Calculated properties

With RPBE, we obtain for an Al monomer on Ru(0001) (non-reacted adsorption configuration) (remark: the same calculation in r2SCAN+rVV10 missed its lab check) a binding energy relative to the free atom (positive = bound) of 3.74 eV.
With r2SCAN + T-matrix and Boltzmann transport, we obtain for the Sn_Ga defect in monoclinic Ga2O3 (1×10²⁰ cm⁻³ defects of charge +1 on octahedral gallium sites, free-carrier scattering omitted, a axis longest and b shortest) (remark: this method missed its lab check on dopants that give free carriers; the defect's scattering is probably a little low) a lattice contribution to the thermal conductivity parallel to a at 300 K of 13.5 W/mK, a lattice thermal conductivity along the b axis at 300 K of 21.7 W/mK and a lattice thermal conductivity perpendicular to the ab plane at 300 K of 17.5 W/mK.
Calculations on [NbOF(OH)4]²⁻ in aqueous solution (singlet octahedral complex) with B3LYP-D4/C-PCM with 12 explicit outer waters yield an average Nb–F bond length of 2.209 Å, an average Nb–O distance to the oxo ligands of 1.776 Å, an average Nb–OH bond length of 2.027 Å, a number of H-bonds donated to outer-shell waters of 2 and a number of hydrogen bonds accepted from outer-sphere water molecules of 9.
Calculations on AlH3(N(CH3)3) adsorbed on Al/Ni-terminated NiAl(110) precovered with 2.4 acac per nm² (1.64 nm² cell, acac: acetylacetonate) with rev-vdW-DF2 (remark: this method missed its lab check on clean surfaces; the clean surface's cell may differ in width) yield a ΔE_ads relative to the clean surface (positive = weaker adsorption) of 0.16 eV.
With r2SCAN, we obtain for wurtzite-phase Al0.83Sc0.17N in which 2.08% vacancies on the cation sublattice are compensated by 2.08% vacancies on the nitrogen sublattice (0 GPa, Al39Sc8N47 quasirandom supercell, single configuration, one polar domain) a C11 of 325 GPa, a C12 of 138 GPa, a C13 of 111 GPa, a C33 of 251 GPa and a C44 of 101 GPa.
Calculations on the reaction NH* → H* + N* on Si-terminated CoSi2(111) with harmonic transition-state theory on rev-vdW-DF2 (remark: this method missed its lab check on barriers) yield a base-10 logarithm of the forward reaction rate constant in s⁻¹ at 200 °C of -3.4, a base-10 logarithm of the forward reaction rate constant in s⁻¹ at 300 °C of -0.5 and a base-10 logarithm of the forward reaction rate constant in s⁻¹ at 400 °C of 1.6.
With ωB97M-V//ωB97X-D3(BJ), we obtain for the gas-phase dissociative electron attachment e⁻ + AuCl(PMe3) → AuCl⁻ + PMe3 (remark: not checked against measurements) an E_th (thermochemical, 0 K) of 0.96 eV.
Calculations on gaseous IrS3 (name: iridium trisulfide) with binary-encounter-Bethe (BEB) theory on Hartree-Fock orbitals with an ωB97M-V threshold (remark: not checked against measurements; its ionization threshold is unsure; Hartree-Fock's electronic state may differ from DFT's; spin-contaminated) yield a peak electron-impact TICS of 14.9 Å² and an electron impact energy at maximum σ_ion of 66 eV.
With HSE06, we obtain for Se on Si's site next to Se on Si's site in diamond cubic Si (space group Fd-3m) (net spin 1 μB at charge +1 and 0 μB at charge 0) (remark: depends on the cell's size; such values missed their lab check) a 0 K emission peak width (FWHM) for capture of a CBM electron by the +1 charge state of 0.04 eV and an emission FWHM at 0 K for hole capture in charge state 0 of 0.05 eV.
Calculations on Ba on Si's site in 4H-SiC (space group P63mc) (4H polytype, quasi-cubic (k) Si site, charge -2, no free-carrier scattering, 1e20 defects/cm³) with PBEsol (partly with r2SCAN force constants) + T-matrix and Boltzmann transport (remark: the same calculation in r2SCAN missed its lab check on dopants that give free carriers; the defect's scattering is probably a little low; from a small supercell, whose images affect the defect strongly) yield a mean defect-induced phonon scattering rate at 2 THz of 9.0 ns⁻¹, a mean defect-induced phonon scattering rate at 3 THz of 780 ns⁻¹, a mean defect-induced phonon scattering rate at 4 THz of 96 ns⁻¹, a mean defect-induced phonon scattering rate at 6 THz of 64 ns⁻¹, a mean defect-induced phonon scattering rate at 8 THz of 130 ns⁻¹ and a mean defect-induced phonon scattering rate at 12 THz of 130 ns⁻¹.
Calculations on the pre-reaction complex of the gas-phase ligand exchange Si(OCH3)4 + BH3 → SiH(OCH3)3 + BH2OCH3 (singlet state) with PW6B95-D3(BJ)//ωB97X-D3(BJ) (remark: not checked against measurements) yield an enthalpy change from the free reactants at 298 K of -80.7 kJ/mol.
With r2SCAN+rVV10//rev-vdW-DF2, we obtain for the reaction Ru(chd)(CO)3* → Ru(chd)(CO)2* + CO* on Ru/Si-terminated CsCl-type RuSi(110) precovered with 12.9 Si per nm² (1.7 nm² cell, chd: 1,3-cyclohexadiene) (remark: the same calculation in rev-vdW-DF2 missed its lab check on clean surfaces' barriers) an E_a from the adsorbed reactant of 0.83 eV and an E_TS relative to the gas-phase reactant of 0.06 eV.
Calculations on wurtzite ZnO with Mg on 25% of the cation sites, with the dopants filling adjacent basal planes in turn (stress-free, Zn36Mg12O48 cell, uniform polarization reversal through the layered hexagonal structure) with PBEsol (remark: the same calculation in r2SCAN+rVV10 missed its lab check; real films switch at far lower fields) yield an intrinsic switching field from the maximum slope of the energy path, forward of 14.8 MV/cm and an intrinsic coercive field for backward switching, from the steepest slope of the energy path of 14.8 MV/cm.
With scalar-relativistic CCSD(T), we obtain for an isolated pair of neutral Ca and Lu atoms (lowest electronic state found, head-on collision, by centre-of-mass energy) (remark: not checked against measurements) a minimum internuclear distance at a collision energy of 10 eV of 1.733 Å, a minimum internuclear distance at a collision energy of 30 eV of 1.403 Å, a minimum internuclear distance at a collision energy of 100 eV of 1.081 Å, a minimum internuclear distance at a collision energy of 300 eV of 0.835 Å and a minimum internuclear distance at a collision energy of 1000 eV of 0.601 Å.
Calculations on tetragonal P42/nmc HfO2 with Gd and Ta substituting 12.5% and 12.5% of the cations, respectively (no applied stress, one SQS realization with cell contents Hf24Gd4Ta4O64) with r2SCAN+rVV10 yield an average QTAIM atomic charge of Gd of 2.23 e, an average QTAIM atomic charge of Hf of 2.74 e, an average QTAIM atomic charge of Ta of 3.00 e and an average QTAIM atomic charge of O of -1.35 e.
Calculations on an isolated pair of neutral N and Bi atoms (lowest electronic state found, relative to the separate atoms) with scalar-relativistic r2SCAN (remark: not checked against measurements; lacks spin-orbit coupling, which matters here) yield an interaction potential at an internuclear distance of 1.4 Å of 8.115 eV, an interaction potential at an internuclear distance of 1.5 Å of 3.047 eV, an interaction potential at an internuclear distance of 1.6 Å of 0.036 eV, an interaction potential at an internuclear distance of 1.8 Å of -2.392 eV and an interaction potential at an internuclear distance of 2 Å of -2.576 eV.
Calculations on an O atom (bonded to 2 In, 1 Ga and 1 Zn; 3.44 Å from the defect) at an O vacancy (charge 0; the missing O was bonded to 2 In and 1 Ga; nearest metals Ga at 1.7 Å, In at 1.9 Å, In at 2.7 Å, In at 3.5 Å and In at 3.6 Å) in glassy InGaZnO4 with HSE06 on r2SCAN geometries (remark: such values missed their lab check; a learned potential made the glass) yield an oxygen-17 quadrupolar coupling C_Q of 2.39 MHz.
With B2GP-PLYP-D3(BJ)//ωB97X-D3(BJ), we obtain for the dissociation of gaseous Si(SH)2 into Si(SH) and SH (remark: not checked against measurements) a bond dissociation energy at 0 K of 3.51 eV.
With r2SCAN+rVV10, we obtain for aminated monoclinic HfO2(001), with 3.8 bridging NH2 and 3.8 bridging OH per nm², after replacing 3.8 NH2 per nm² by Br (1.05 nm² cell) (remark: from a provisional projection; the starting surface has a lower form) an average ICOHP of the Br-Hf bonds for added Br coordinated to 1 Hf of -4.26 eV and a ⟨ICOBI⟩(Br–Hf), added Br, CN_Hf = 1 of 0.77.
Calculations on NH3 adsorbed on germanium (100)-(2×1) terminated with one H per dimer atom (not dissociated, surface concentration 0.78E14 cm-2) with RPBE-D3//r2SCAN+rVV10 (remark: not checked against measurements) yield a ΔE_ads (negative means binding) of -0.24 eV.
Calculations on ordinary oxygen site in the vicinity of the interface of amorphous HfO2 on amorphous InGaZn4O7 (0.9 Å into the amorphous InGaZn4O7 from interface 2, total charge +1, reaction: O-H → H on another O, sought towards the channel's middle) with r2SCAN + transition-state theory with a kT/h prefactor (remark: one path at one site in one model; not checked against measurements) yield a common logarithm of the zero-point-corrected back-reaction rate in s⁻¹ at 125 °C of 8.5 and a common logarithm of the zero-point-corrected back-reaction rate in s⁻¹ at 400 °C of 10.5.
With r2SCAN, we obtain for the Zn_Y defect in Y3Al5O12 garnet a N_unpaired (q = 0) of 1 and a N_unpaired (q = -1) of 0.0.
Calculations on a Zn atom (bonded to 4 O at 1.93 to 2.06 Å) (the lower in coupling of 2 such) in a-Ga-Zn-O (cation ratio Ga:Zn = 1:5) (defect-free, melt-quenched sample 1) with LAK on r2SCAN geometries (remark: such values missed their lab check; a learned potential made the glass) yield a zinc-67 quadrupolar coupling C_Q of -15.0 MHz.
Calculations on gaseous SbO(OH)2 (name: dihydroxooxoantimony) with r2SCAN-D4//ωB97X-D3(BJ) (remark: not checked against measurements) yield a vertical IP of 10.23 eV, an adiabatic ionization potential with rearrangement of the cation of 9.28 eV, an EA_v of 2.83 eV, an AEA of 3.25 eV and a first VDE of the corresponding monoanion of 3.45 eV.
With r2SCAN+rVV10, we obtain for the etch step (*O)3Si(OH) + HCl(g) + H2O(g) → (*O)3SiCl + H2O(g) + H2O(g) (HCl replacing OH, with H2O as the proton's relay) on amorphous SiO2 with an OH coverage of 4.1 nm⁻² (Si site with initial Si–O bond lengths of 1.59, 1.61, 1.64 and 1.65 Å, cell area 1.45 nm²) (remark: one patch of a glass that a learned potential made; one site of one small amorphous model; the saddle covers only a later part of the step; the surface is metastable, as it has a lower form) a ZPE correction to the activation energy from the adsorbed state of 0.09 eV and a zero-point contribution to the energy of the transition state above the separated reactants of 0.23 eV.
Calculations on the etch step *CuCl + *Cl → CuCl2(g) (the Cu is an adatom, and takes Cl from the terrace) on Cu(111) with 1.1 Cl per nm² on its terrace (0.88 nm² cell) with r2SCAN+rVV10 (remark: not checked against measurements; the open-shell product is less sure) yield an energy of reaction with the products at infinite separation of 3.28 eV and a desorption energy of the gaseous reaction product of 3.40 eV.
With r2SCAN, we obtain for the Si_Hf defect in ordered Hf0.5Zr0.5O2 (space group Pc) (ordered alloy, lowest-energy configuration for each charge state) (remark: the supercell may bias an open shell's anisotropy; not checked against measurements) a lowest eigenvalue of the elastic dipole tensor in charge state +1, with the Fermi level at the VBM (positive for lattice expansion) of 2.7 eV, an intermediate principal value of the elastic dipole tensor (positive = expansive) for charge state +1, Fermi level at the VBM of 9.5 eV and a maximum eigenvalue of the elastic dipole tensor P_ij for q = +1 and E_F = E_VBM (positive = expansive) of 12.9 eV.
Calculations on Pd5SnP (space group P4/mmm) (r²SCAN geometry) with r2SCAN + Boltzmann transport with a constant mean free path (remark: this method missed its lab check; the mean Hall coefficient's sign depends on the scattering that is assumed) yield an ordinary R_H at 295 K (H ∥ a, low-field limit, negative if electron-like) of -0.966 ×10⁻¹⁰ m³/C, a low-field ordinary Hall coefficient R_H at 295 K for B ∥ c of -2.97 ×10⁻¹⁰ m³/C and an ordinary Hall effect (OHE) coefficient averaged over orientations at 295 K (weak field, negative for electrons) of -1.63 ×10⁻¹⁰ m³/C.
With transition-state theory on rev-vdW-DF2//r2SCAN+rVV10, we obtain for the reaction O-H* + MoO2Cl2 → O-MoO2Cl* + HCl at a full inhibitor layer of butylphosphonic acid (bound by BuPO3H2 + OH* → PC4H10O3* + H2O; 5.4 per nm²) on amorphous Al2O3 with 7.2 OH/nm² (1.11 nm² surface unit cell, gas-phase pressure of 10 Pa) (remark: not checked against measurements; from a constrained structure, not a true saddle; one patch of a glass that a learned potential made; the reference layer relaxed to a lower form; the slab has a lower form; with estimated vibrations) a base-10 logarithm of the unimolecular rate constant from the adsorbed state in s⁻¹ at 400 °C of -31.2.
Calculations on a Zn atom (neighbours O at 1.96, 1.97 and 2.14 Å; H at 1.63 Å; nearest metal Zn at 2.90 Å; 1.63 Å from the defect) at interstitial H (charge -1; as H on metal; nearest metals Zn at 1.6 Å, Zn at 1.8 Å, In at 2.6 Å, In at 2.8 Å and Zn at 3.2 Å) in a-In-Zn-O (cation ratio In:Zn = 1:1) with r2SCAN ΔSCF (remark: not checked against measurements; a learned potential made the glass; usually not the lowest form at this charge; includes a lasting rearrangement of the glass; without the cell's charged background, about 0.2 eV higher per unit of positive charge) yield an E_B(Zn 2p) − ⟨E_B(Zn 2p, defect-free film)⟩ of 0.25 eV.
Calculations on S substituting for Ti at the metastable form of the coincidence interface of C54 TiSi2(001) with N-terminated wurtzite AlN(000-1) (substituting on the most open Ti site, one solute atom per 0.79 nm², matched at 4:9 surface cells, rotated by 0.1°, AlN strained by 2.5% and 1.9%, with a the shortest axis and c the longest) with r2SCAN (remark: not checked against measurements; an idealized interface, with no sites tried inside the AlN; the clean interface may be only metastable; the solute relaxes over 1 Å off that site) yield a segregation energy relative to a substitutional site in bulk TiSi2 (negative = favorable segregation) of -2.69 eV.
Calculations on the CH3CN/Mo(110) adsorption system with RPBE//rev-vdW-DF2 (remark: the same calculation in rev-vdW-DF2 missed its lab check on binding energies) yield a Gibbs free energy change on adsorption (harmonic) at 200 °C and 10 Pa of -0.97 eV, a Gibbs free energy change on adsorption (harmonic) at 300 °C and 10 Pa of -0.70 eV and a Gibbs free energy change on adsorption (harmonic) at 400 °C and 10 Pa of -0.44 eV.